{"formula": "B2 TiRe", "case": "dilute Mn impurity", "xc": "r2SCAN", "remark": "it replaces Re; with a chemical potential of -0.52 eV for the replaced atom", "solution energy relative to the elemental solute [eV]": -0.20}
{"formula": "BiScS₃", "sg": "P2₁/m", "case": "missing sulfur atom (v_S), site 2e at 0.73 0.25 0.97, in the growth that favours it most", "xc": "r²SCAN+rVV10 with HSE06 band edges", "remark": "further charges may be stable", "formation energy (EF = Eg/2) [eV]": 0.80}
{"formula": "β-Ba₂TiO₄", "case": "barium interstitial (Baᵢ)", "xc": "HSE06", "remark": "further charges may be stable", "emission FWHM at room temperature for hole capture in charge state +1 [eV]": 0.68}
{"formula": "Na₂S₂O₇", "sg": "P-1", "case": "(010) facet, top layer O, then O and Na, from the bulk band edges", "xc": "r2SCAN", "VBM depth below vacuum [eV]": 8.04}
{"formula": "Ta₂Si", "sg": "I4/mcm", "case": "(100) facet, top layer a half-occupied layer of Si, then Ta", "xc": "r2SCAN", "scalar surface stress ½ Tr f (positive if tensile) [N/m]": 3.5}
{"formula": "Ba₃Rh(CN)₃", "sg": "P6₃/m", "case": "(10-10) facet, top layer N, then Ba", "xc": "r2SCAN", "computed surface gap [eV]": 0.55}
{"formula": "SiSe₁.₇₇₈S₀.₂₂₂", "sg": "Ibam", "case": "configurationally random alloy", "xc": "HSE06", "computed energy band gap [eV]": 2.73}
{"formula": "Ag2CuF4", "sg": "Cmmm", "case": "(111) surface, ending in half a plane of Ag over F, from the bulk band edges", "xc": "r2SCAN", "EA [eV]": 5.30}
{"formula": "NaErS2", "sg": "R-3m", "case": "Ho on Na's site, in the growth that favours it most", "xc": "r²SCAN with HSE06 band edges", "remark": "further charges may be stable", "formation energy (EF = Eg/2) [eV]": -1.96}
{"formula": "double perovskite Cs₂KTbCl₆", "case": "(110) facet, top layer 2 Cl, then Cs₂KTbCl₂, from the bulk band edges", "xc": "HSE06", "remark": "4f levels left out", "VBM depth below vacuum [eV]": 7.89}
{"formula": "Sr₀.₂₅Ca₀.₇₅V₄O₉", "sg": "P4/n", "case": "configurationally random alloy", "xc": "r²SCAN+U", "enthalpy of mixing [meV per atom]": 1.6, "regular-solution interaction parameter [eV per shared site]": 0.119, "net spin moment ms [μB/atom]": 0.00, "theoretical density [g/cc]": 3.79, "(V − V_Vegard)/V_Vegard [%]": -0.5}
{"formula": "α-Al2O3", "sg": "R-3c", "case": "interstitial H next to interstitial O", "xc": "HSE06", "binding energy for Hᵢ (q = +1) + Oᵢ (q = +1) ⇌ (Hᵢ-Oᵢ) (q = +2) (energy released on pairing) [eV]": -0.15, "binding energy for Hᵢ (q = +1) + Oᵢ (q = 0) ⇌ (Hᵢ-Oᵢ) (q = +1) (energy released on pairing) [eV]": 0.38, "binding energy for Hᵢ (q = +1) + Oᵢ (q = -2) ⇌ (Hᵢ-Oᵢ) (q = -1) (energy released on pairing) [eV]": 1.84}